Compound & Symmetry & Method & Remark & Average electron effective mass [mₑ] \\
\hline
Cl$_{6}$Fr$_{2}$In$_{3}$Tl & Amm2 & optB88-vdW & - & 0.61 \\
AsIn$_{8}$P$_{7}$ & F$\bar{4}$3m & DFT-PBEsol & - & 0.03 \\
AuCsO$_{8}$Se$_{2}$ & P$\bar{1}$ & DFT-r2SCAN & doubtful & 3.76 \\
Cu$_{2}$MgSe$_{2}$SiTe$_{2}$ & C2 & DFT-PBEsol & - & 0.10 \\